compound & symmetry & case & method & remark & result \\
\hline
Rh(CH3C(CH2)CH3)Cl2* → RhCl2* + CH3C(CH2)CH3* on the Al/Rh-terminated RhAl(110) surface & - & - & RPBE//rev-vdW-DF2 & no saddle, as the path falls straight to the products & forward barrier on the proposed reaction coordinate, measured from the adsorbed reactant 0.16 eV \\
pristine Ta(110) & - & surface Ta atom (bonded to 10 Ta; level with the surface's top heavy atom; one of 16 alike) & r2SCAN ΔSCF on r2SCAN+rVV10 geometries & - & Ta 4f7/2 XPS peak position on a Fermi-referenced binding-energy scale calibrated with one measured line 21.91 eV; Ta 4f7/2 core-level shift with respect to the substrate line 0.35 eV; Ta 4f7/2 BE shift from the substrate line (initial-state part only) 0.49 eV; final-state component of the Ta 4f7/2 CLS (referenced to the substrate line) -0.14 eV \\
the gas-phase dissociative electron attachment e⁻ + V(NMe2)4 → V(NMe2)3⁻ + NMe2 & - & - & B2GP-PLYP-D3(BJ)//ωB97X-D3(BJ) & not checked against measurements & thermochemical threshold at 0 K 2.87 eV \\
a single Cu adatom on two layers of pseudomorphic Mo on W(110) & - & - & RPBE & the same calculation in r2SCAN+rVV10 missed its lab check on metal adatoms; the added element's arrangement is assumed & ΔE$_{ads}$ from the free atom (negative = exothermic) -2.881 eV \\
Si-terminated Mo$_3$Si(110) with one Mo atom 2.4 Å below the surface replaced by Ag & - & - & rev-vdW-DF2 & - & height of Ag relative to the top atomic plane of the clean surface -2.36 Å; Ag offset from the lattice site 0.06 Å; distance between Ag and the closest Si atom 2.47 Å; distance between Ag and the closest Mo atom 2.61 Å; partial charge on Ag from Bader analysis -0.45 e; maximum host-atom displacement 0.26 Å \\
gas-phase dissociative ionization e⁻ + MoCl5(NHMe2) → MoCl4(NHMe2) + Cl⁺ + 2 e⁻ & - & - & PBE0-D3(BJ)//ωB97X-D3(BJ) & not checked against measurements & thermochemical threshold at 0 K 14.76 eV \\
V_O with added N near the a-Al$_2$O$_3$/a-InGaZnO$_4$ interface & - & within non-crystalline InGaZnO$_4$, 0.2 Å from interface no. 1 & HSE06 & one site in one model & total spin moment in charge state -1 0.00 Bohr magnetons; shortest bond length of the N atom, to Ga, charge state -1 1.852 Å; net atomic charge on the N atom from IAO population analysis, charge state -1 -1.23 e \\
ruthenium monosilicide & Pm$\bar{3}$m, no. 221 & oxygen trapped by the silicon vacancy & PBEsol on rescaled r2SCAN geometries & not checked against measurements & log10 of the vacancy-to-host-atom ratio at which half of the oxygen is trapped at 100 °C -13.3; log10 of the vacancy-to-host-atom ratio at which half of the oxygen is trapped at 400 °C -7.5; log10 of the vacancy-to-host-atom ratio at which half of the oxygen is trapped at 800 °C -4.7 \\
the gas-phase reaction Hf(CH3O)(MeCp)2(CH3) + C6H5OH → Hf(OC6H5)(CH3O)(MeCp)(CH3) + MeCpH & - & second reactant: a molecular model of a phenolic hydroxyl; surface modeled: an oxidised carbon mask, or a resist; MeCpH: 1-methylcyclopentadiene & PW6B95-D3(BJ)//ωB97X-D3(BJ) & not checked against measurements; part of the path wasn't followed, so the barrier may be higher & ΔH‡(298 K) relative to separated reactants on the singlet surface 60.8 kJ mol⁻¹ \\
indium gallium oxide (amorphous, 2 In per 1 Ga) & - & Ga atom (bonded to 4 O; 3.76 Å from the defect) at interstitial H (charge -1; as H on metal; nearest metals Ga at 1.8 Å, In at 1.8 Å, In at 2.9 Å, Ga at 3.0 Å and Ga at 3.3 Å) & LAK on r2SCAN geometries & such values missed their lab check; a learned potential made the glass; usually not the lowest form at this charge & C_Q (e²qQ/h) of ⁷¹Ga 16.4 MHz \\
gaseous ZnEt(NMe2) & - & name: (dimethylamido)(ethyl)zinc & binary-encounter-Bethe (BEB) theory on Hartree-Fock orbitals with an ωB97M-V threshold & not checked against measurements & total EI cross section (8 eV) 0.105 Å²; total EI cross section (10 eV) 0.541 Å²; total EI cross section (12 eV) 1.18 Å²; total EI cross section (15 eV) 2.61 Å²; total EI cross section (20 eV) 6.03 Å²; total EI cross section (30 eV) 11.1 Å² \\
single In-for-Mo substitution 3.1 Å under the terminating Si plane of tetragonal MoSi$_2$(112) & - & - & r2SCAN+rVV10 on rescaled rev-vdW-DF2 geometries & the same calculation in rev-vdW-DF2 missed its lab check on pure metals; metastable, as a structure with a displaced host atom lies lower & formation energy of substitutional In at the Mo site relative to InH$_3$(g) − 3/2 H$_2$(g) and Mo(s) 2.27 eV; seg. energy (ref. like site at depth 5.0 Å, negative favors this site) -0.60 eV \\
native-oxide model for ruthenium consisting of a disordered RuO$_2$ layer on Ru(0001) with 3.8 OH per square nanometre & - & reaction Hf(NMe2)4 → C8H23HfN4* + H* (by C-H scission; Hf(NMe2)4 = tetrakis(dimethylamido)hafnium) at a full inhibitor layer of (dimethylamino)trimethylsilane (bound by SiMe3(NMe2) + H* → SiC3H9* + C2H7N; 2.5 per nm²), surface cell area 1.57 nm², p = 10 Pa & transition-state theory on r2SCAN+rVV10 & not checked against measurements; one patch of a glass that a learned potential made; with estimated vibrations & log10 A (s⁻¹), reaction from the adsorbed state, 250 °C 10.0; lg(k/s⁻¹) for the reaction starting from the adsorbed state, 250 °C -1.1 \\
gas-phase dissociation GeCl3(NiPr2)⁺ → GeCl3 + NiPr2⁺ (rearranged) & - & - & ωB97M-V//ωB97X-D3(BJ) & not checked against measurements & 0 K dissociation energy 0.02 eV \\
α-quartz SiO2 & P3221 & interstitial Ag, charge 0, spin 1/2, about C2 symmetry, nucleus: O with 2 Si at 1.60 to 1.63 Å, 3.68 Å from the atom with the most spin, mean of 2 alike & r2SCAN on HSE06 geometries & this charge is never the stable one & C$_Q$(¹⁷O) -5.10 MHz; ∫(ρ↑ − ρ↓) dV over the atom's Voronoi cell 0.010 electrons \\
substitutional Mg at a site 3.9 Å below the Pd(100) surface & - & - & RPBE on rescaled rev-vdW-DF2 geometries & the same calculation in rev-vdW-DF2 missed its lab check on pure metals & reaction energy ΔE for host + Mg(s) → Mg-substituted host + Pd(s) -2.12 eV \\